Computed values

We ran TASK on H interstitial near the interface of SiO2 and Si0.75Ge0.25(110) strained to Si (z = 9.4 Å into Si0.75Ge0.25 from interface 2, at charge +1 1 Ge and 1 Si neighbours, at charge -1 1 Si neighbours) (remark: one site in one model; includes a wider rearrangement of the stack; its depth differs with its charge; the same calculation in HSE06 missed its lab check) and found that its transition level above valence band of Si0.75Ge0.25 (+1/-1) is 0.38 eV.

When B on Si's site with added H near the interface of pseudomorphic Si0.75Ge0.25 on Si(001) (Si0.75Ge0.25 side of interface 1, d = 3.4 Å) is calculated with HISS (remark: one site in one model; one charge is only metastable; the passivant doesn't stay bonded at the defect; its rebonding leaves an atom further out short of a bond; the same calculation in HSE06 missed its lab check), the transition level above valence band of Si0.75Ge0.25 (0/-1) is 1.99 eV.